bare NiSi(010), in the setting Pnma, whose b is the shortest axis, Cl atom (bonded to Mo, and to Si of the surface; one of 2 alike) of intact adsorbed MoOCl4, coverage 0.89 per nm² by PBEsol ΔSCF on r2SCAN+rVV10 geometries (remark: its lab check passed, but had no case like this; the thin slab distorts; the surface is metastable, as it has a lower form; at best metastable, as a reacted form is lower) => Cl 2p3/2 BE (vs. EF, one-point calibration to experiment) 199.05 eV
bare monoclinic HfO2(001), Cl atom (in BCl2; bonded to B, and to Hf of the surface) of reacted BCl3 (split into BCl2 (on Hf and O) and Cl (on Hf)), coverage 0.95 per nm² by r2SCAN ΔSCF on r2SCAN+rVV10 geometries (remark: its lab check passed, but had no case like this; the surface is metastable, as it has a lower form; other products may be lower) => Cl 2p3/2 BE (vs. E_vac of the adsorbate-free surface, one-point calibration to experiment) 205.20 eV
bare α-Al2O3(0001), Cl atom (in Cl2Hf; bonded to Hf, and to Al of the surface; one of 2 alike) of the adsorbed product of the step HfCl3* → HfCl2* + Cl* (earlier: HfCl4 dissociates at its bond to Cl), coverage 0.73 per nm² by HSE06 ΔSCF on r2SCAN+rVV10 geometries (remark: its lab check passed, but had no case like this; the product may have lower forms) => Cl 2p3/2 BE (vs. E_vac of the adsorbate-free surface, one-point calibration to experiment) 205.13 eV
Mo(110) with half a monolayer of O adsorbed at three-fold hollows in a (2×1) pattern, Cl atom (in Cl3Ti; bonded to Ti, and to Mo of the surface) of the adsorbed product of the step TiCl4 → TiCl3* + Cl*, adsorption density 0.89 nm⁻² by r2SCAN ΔSCF on r2SCAN+rVV10 geometries (remark: its lab check passed, but had no case like this; the product may have lower forms) => Cl 2p3/2 BE (vs. EF, one-point calibration to experiment) 198.77 eV
bare Ru(0001), Cl atom (bonded to Ti, and to Ru of the surface; one of 2 alike) of intact adsorbed TiCl4, coverage 0.99 per nm² by PBEsol ΔSCF on r2SCAN+rVV10 geometries (remark: its lab check passed, but had no case like this) => Cl 2p3/2 BE (vs. EF, one-point calibration to experiment) 198.54 eV
Si(100)-(2×1), with one H on each dimer atom, Cl atom (bonded to Si of the surface) of reacted SnCl4 (split into Cl3Sn (on Si) and Cl (on Si)), coverage 0.85 per nm² by HSE06 ΔSCF on r2SCAN+rVV10 geometries (remark: its lab check passed, but had no case like this; other products may be lower) => Cl 2p3/2 BE (vs. E_vac of the adsorbate-free surface, one-point calibration to experiment) 203.77 eV
fluorinated wurtzite ZnO(10-10), with 11.9 F per nm², Cl atom (in Cl3Hf; bonded to Hf, and to Zn of the surface) of reacted HfCl4 (split into Cl3Hf (on F, O and Zn) and Cl (on Zn)), adsorption density 0.75 nm⁻² by HSE06 ΔSCF on r2SCAN+rVV10 geometries (remark: its lab check passed, but had no case like this; the surface is metastable, as it has a lower form; other products may be lower) => Cl 2p3/2 BE (vs. E_vac of the adsorbate-free surface, one-point calibration to experiment) 206.01 eV
low-cristobalite SiO2 (101) facet terminated by single silanols at 4.9/nm², Cl atom (in Cl2Si; bonded to Si; one of 2 alike) of the adsorbed product of the step O-Si(nPr)Cl2* + H → O-SiCl2* + C3H8 (earlier: Si(nPr)Cl3 binds at O-H and loses Cl as HCl), adsorption density 0.61 nm⁻² by HSE06 ΔSCF on r2SCAN+rVV10 geometries (remark: its lab check passed, but had no case like this; the product may have lower forms) => Cl 2p3/2 BE (vs. E_vac of the adsorbate-free surface, one-point calibration to experiment) 205.78 eV